Calculated properties

Compound; Space group; System; Functional; Remark; Result
orthorhombic LuCu2; Imma; (100) single crystal, transport along [010], fully diffuse surface scattering (p = 0); r2SCAN + a Boltzmann size-effect model; "not checked against measurements; its bulk resistivity comes from a calculation that missed its lab check"; "resistivity of a 5 nm wide square wire at 295 K 37.2 μΩ-cm; resistivity of a 10 nm wide square wire at 295 K 29.5 μΩ-cm; resistivity of a 20 nm wide square wire at 295 K 25.3 μΩ-cm"
tetragonal (P42/nmc) HfO2 with Pr on 18.8% of the cation sites and compensating vacancies on 4.69% of the O sites; -; stress-free, one quasi-random Hf26Pr6O61 cell; r2SCAN+rVV10; "the tetragonal cell is distorted, and is tetragonal only on average; nearer to cubic than to tetragonal"; cell volume normalised by the number of cation sites 34.52 Å3
alpha-Al2O3; -; Ir interstitial (Ir_i), q = -2, S = 1/2, approximately C1 symmetry; hybrid DFT (HSE06); a lower, rearranged state exists; "total aluminum spin population 0.03 electrons; total iridium spin population 0.66 electrons; total oxygen spin population 0.30 electrons"
monoclinic ScAl7N8; Cm; substitutional Au impurity at the Sc site (Au_Sc), chemically ordered alloy; r2SCAN with HSE06 band edges; "spin-orbit coupling matters here, and is left out; less sure for a partly filled d or f shell; the host's gap may be too narrow"; "transition level ε(0/+) measured from the VBM 1.68 eV; transition level ε(0/+) measured down from the CBM 3.67 eV; transition level ε(-/0) measured from the VBM 2.46 eV; transition level ε(-/0) measured down from the CBM 2.89 eV; transition level ε(2-/-) measured from the VBM 3.03 eV; transition level ε(2-/-) measured down from the CBM 2.31 eV"
wurtzite GaN alloyed with Ca and Nb at 16.7% and 8.33% of the cation sites, respectively; -; cell relaxed to zero stress, single Ga36Ca8Nb4N48 SQS, all units switched together via the layered hexagonal phase; r2SCAN+rVV10; "this method missed its lab check; real films switch at far lower fields"; "forward intrinsic coercive field (maximum-slope estimate from the switching path) 32.9 MV/cm; E_c (intrinsic, max. path slope, backward) 30.3 MV/cm"
Al replacing Si near the interface of SiO2 on Si(001); -; 3.6 angstroms inside the silicon from interface 1; HISS; "one site in one model; shallow levels aren't counted"; "q(E_F = E_VBM), Si 0.00 e; thermodynamically stable charge state for E_F at the Si CBM -1 e"
Ta4N3; I4/mmm; Mn migration by the interstitial mechanism, vacancy-ordered rock-salt structure; optB86b-vdW on r2SCAN geometries; "not checked against measurements; a lower path may be missing"; "migration barrier in all three dimensions 2.53 eV; solution energy at the highest saddle point, relative to bulk Mn 6.96 eV"
a single Mn adatom on monolayer MoS2 under 3% of biaxial tension; -; -; DFT (PBEsol); "the same calculation in r2SCAN+rVV10 missed its lab check on barriers; functionals disagree on its spin"; surface migration energy by the hopping mechanism, easiest direction 0.735 eV
association equilibrium [Fe(C6H4O2)2(H2O)2]⁻ + C6H4O2²⁻ ⇌ [Fe(C6H4O2)3]³⁻ + 2 H2O in water; -; ligand, in any protonation state: catecholate; ωB97M-V/C-PCM//B3LYP-D4 with no outer waters; the same calculation in ωB97M-V/SMD missed its lab check; log stability constant (log₁₀ K) at 25 °C 24.4
GaN; -; Ge–Li defect pair (Ge_Ga–Li_Ga), charge 0, spin 1/2, about Cs symmetry, nucleus: N with 4 Ga at 1.95 Å, 2.99 Å from the atom with the most spin; r2SCAN on HSE06 geometries; in a test radical the isotropic part was over 25% off the all-electron value; "¹⁴N isotropic hyperfine coupling constant 4.61 MHz; axial part b of the ¹⁴N hyperfine interaction (A∥ = a_iso + 2b) 2.89 MHz"
a-GaZnO (Ga:Zn = 2:1); -; Ga atom (bonded to 4 O at 1.82 to 1.90 Å), defect-free, melt-quenched sample 5; HSE06 on r2SCAN geometries; "such values missed their lab check; a learned potential made the glass"; gallium-71 quadrupolar coupling C_Q 19.6 MHz
N(CH3)4⁺-assisted Si–O cleavage by aqueous OH⁻ in the Si(OH)F2-OSi(OH)3 model of SiO2; -; associative mechanism, 3 additional explicit waters, preformed etchant complex at 1 mol/L; ωB97M-V/C-PCM//B3LYP-D4; this method missed its lab check; "free energy of activation ΔG_act (25 °C, max. rise from reactants or any prior minimum) 69.6 kJ mol⁻¹; log10(k_Eyring/s⁻¹) per bond at 25 °C with 1 mol/L pre-associated etchant 0.6"
reaction Ni(tmeda)* → Ni* + tmeda* on Al-terminated Ni2Al3(10-11); -; tmeda: tetramethylethylenediamine; RPBE//rev-vdW-DF2; this method puts whole depositions too far uphill; surface reaction energy ΔE, each adsorbate in its own cell 0.31 eV
AlN; -; substitutional Cr impurity at the Al site (Cr_Al), charge +2, spin 1/2, about Cs symmetry, nucleus: Al with 4 N at 1.87 to 1.97 Å, 3.16 Å from the atom with the most spin, mean of 2 alike; hybrid DFT (HSE06); -; "quadrupole coupling constant C_Q(²⁷Al) 8.00 MHz; asymmetry of the EFG tensor 0.30; atomic spin population (Voronoi partitioning) 0.005 electrons; N_s↑ − N_s↓ in the atom's PAW sphere 0.001 electrons; p-orbital spin population in the atom's PAW sphere 0.003 electrons"
SiH3CH3 adsorbed on Cl-precovered (9.5 nm⁻²) Si-terminated NiSi2(111); -; A = 1.15 nm²; rev-vdW-DF2; the surface itself rearranges; "Bader net charge Q_ads 0.00 e; ΔWF on adsorption 0.06 eV; maximum harmonic vibrational wavenumber of the adsorbate 3025 1/cm"
aqueous cleavage of the Si-O bond of Si(OH)F2-OH by two HF; -; 3 additional explicit water molecules, 1 M preassociated etchant, alternative associative pathway, not the lowest path found; r2SCAN-D4/SMD//B3LYP-D4; this method missed its lab check; free energy of activation ΔG_act (25 °C, max. rise from reactants or any prior minimum) 32.7 kJ mol⁻¹
gaseous W(CO)5(SMe2); -; name: pentacarbonyl(dimethyl sulfide)tungsten; G0W0@ωB97X-D3(BJ)//ωB97X-D3(BJ); not checked against measurements; "binding energy of occupied level 25, counted from the highest, with levels of like energy grouped 33.4 eV; binding energy of occupied level 26, counted from the highest, with levels of like energy grouped 34.2 eV"
cubic NbN; Fm-3m; stretched along [100] with all other stress components relaxed to a constant 2 GPa hydrostatic tension, stress and strain in excess of their hydrostatic values; DFT (r2SCAN); in r2SCAN the structure is unstable, or nearly so, even before it's strained; true tensile stress at 15% strain 28.0 GPa
amorphous In-Ga-Zn oxide (In:Ga:Zn = 3:2:1); -; "In atom (bonded to 6 O; 2.63 Å from the defect) at interstitial H (charge +1; as a hydroxyl; nearest metals Ga at 2.4 Å, In at 2.6 Å, Ga at 2.7 Å, Ga at 3.1 Å and Ga at 3.2 Å)"; DFT (r2SCAN); "not checked against measurements; a learned potential made the glass; includes a lasting rearrangement of the glass; without the cell's charged background, about 0.2 eV higher per unit of positive charge; with the core hole its sign may differ"; "initial-state ΔBE(In 1s) vs. the In mean in the defect-free film -0.02 eV; initial-state In 1s core-level binding energy shift relative to the same atom in the defect-free structure -0.10 eV"
gas-phase dissociative ionization e⁻ + MnCp(CO)(PH3) → Mn(CO)(PH3) + Cp⁺ + 2 e⁻; -; -; B2GP-PLYP-D3(BJ)//ωB97X-D3(BJ); "not checked against measurements; a ground state's spin is unsure; spin-contaminated"; thermochemical threshold at 0 K 11.95 eV
polar orthorhombic HfO2; Pca21; substitutional Ta impurity at the Hf site (Ta_Hf), charge -1, spin 1, about C1 symmetry, nucleus: O with 3 Hf at 2.11 to 2.22 Å and 1 Ta at 2.19 Å, 2.19 Å from the atom with the most spin; DD-PBE0 on HSE06 geometries; the electron may be partly the host's own; "¹⁷O hyperfine coupling (A_xx + A_yy + A_zz)/3 0.59 MHz; anisotropic part b of the ¹⁷O hyperfine interaction (A∥ = a_iso + 2b) 2.08 MHz; eQV_zz/h at the ¹⁷O nucleus -1.63 MHz; atomic spin population (Voronoi partitioning) 0.074 electrons"
MoI4 on Si-precovered (8.9 nm⁻²), Si-terminated Mo3Si(110); -; A = 1.35 nm²; RPBE//rev-vdW-DF2; the same calculation in rev-vdW-DF2 missed its lab check on clean surfaces; ΔE_ads (negative for stable adsorption) -0.81 eV
beta-Ga2O3; C2/m; C–vacancy defect pair (C_O–V_O), first O site 3-coordinate by Ga, mean 1.91 Å, second O site 4-coordinate by Ga, mean 2.01 Å, spin-only moments 0 μB (charge +2) and 1 μB (charge +1), charge +2 in a higher-lying local minimum; HISS; "one charge is never the lowest (negative U); the host also self-traps holes; such values missed their lab check"; "vertical PL energy, valence band hole captured by the defect at q = +1 1.40 eV; E_opt (vertical), hole photoionization to the valence band from charge +2 3.44 eV"
AlP (F-43m) with Ge on 3.12% of the P sites (7.6×10²⁰ cm⁻³); -; periodic array of neutral dopants, at the undoped r2SCAN lattice, site symmetry -43m, no spin-orbit coupling; LAK on r2SCAN geometries; not checked against measurements; computed E_g (undoped host) 2.399 eV
non-crystalline InGaZnO4 formed by cooling at 270 kelvin per picosecond; -; "O atom (neighbours Ga at 1.84 Å (which has 4 O), Ga at 1.91 Å (4 O), Zn at 2.00 Å (4 O); 3.77 Å from the defect) at an O vacancy holding one H (charge 0; as H on metal; the missing O was bonded to 1 In, 1 Ga and 1 Zn; nearest metals Ga at 1.3 Å, Zn at 2.2 Å, In at 2.3 Å, In at 3.1 Å and Ga at 3.5 Å)"; DFT (r2SCAN); "not checked against measurements; a learned potential made the glass; it may ionize in a larger cell; this form is never the stable one in HSE06"; "¹⁷O Fermi contact term -44.7 MHz; principal value of A(¹⁷O) with the smallest magnitude -39.0 MHz; principal ¹⁷O HFCC (middle in magnitude) -39.0 MHz; largest-magnitude principal value of the ¹⁷O hyperfine tensor -56.1 MHz"
CO* on Si-terminated IrSi(011) (b < a < c) at a preadsorbed Cl coverage of 2.5 nm⁻²; -; A = 1.57 nm²; RPBE//rev-vdW-DF2; the same calculation in rev-vdW-DF2 missed its lab check on clean surfaces; "ΔE_ads (negative for stable adsorption) -1.03 eV; adsorption energy difference from the bare surface (positive if weaker) 0.05 eV"
the reaction OC(O)CCO* → CC(O)O* + CO* on Ir(100); -; -; optB88-vdW//rev-vdW-DF2; not checked against measurements; surface reaction energy ΔE, each adsorbate in its own cell -0.89 eV
orthorhombic RhSi; Pnma; randomly distributed Si vacancies, 12.0 defects per 100 lattice sites, i.e. 24% of the Si sublattice; DFT (PBEsol); "the lattice partly rebuilt itself on relaxing; a cell changed shape, which a film might not allow; not fully relaxed"; "calculated density 8.49 g cm⁻³; volumetric strain with respect to the ideal crystal with an equal number of sites (error bar of at least 0.5 percentage points) -10.0 %"
amorphous In-Ga-Zn oxide (In:Ga:Zn = 1:4:1); -; O atom (neighbours Ga at 1.82 Å (which has 4 O), Zn at 1.93 Å (3 O), In at 2.11 Å (6 O)), defect-free, quenched sample 4, 1 eV broadening, energy scale calibrated to ZnO's measured peak; LAK with a full core hole on r2SCAN geometries; "not checked against measurements; a learned potential made the glass"; "O K-edge XAS peak cross-section (1st of 3 peaks) 1.08 Mb; σ_abs at O K-edge peak 2 of 3 0.74 Mb; peak absorption cross section σ_peak at the oxygen K edge (3rd peak out of 3) 0.40 Mb"
amorphous In-Ga-Zn oxide (In:Ga:Zn = 10:1:1); -; "O atom (bonded to 4 In; 3.78 Å from the defect) at two interstitial H from a split H2 (charge 0; as one H on metal and a hydroxyl; the metals nearest to either H are In at 1.9 Å, In at 2.0 Å, In at 2.5 Å, In at 2.6 Å and In at 2.7 Å)"; LAK on r2SCAN geometries; "such values missed their lab check; a learned potential made the glass"; C_Q(¹⁷O) 2.47 MHz
tetragonal Nb4N3; I4/mmm; vacancy-assisted Sn migration, replacing niobium, with a niobium-site vacancy as its partner; DFT (r2SCAN); "not checked against measurements; the host rearranges differently round the pair and the lone vacancy"; binding energy of the solute–vacancy pair (positive values mean binding) 0.55 eV
c-BN; -; B antisite on the N site (B_N), spin state with total moment 0 μB for defect charge +2 and 1 μB for defect charge +1; HISS; the spin is unsure; "mass-weighted structural difference ΔQ = (Σ m_i ΔR_i²)^½ between charge states +2 and +1 1.01 amu^½ Å; largest atomic displacement between the +2 and +1 charge states 0.23 Å"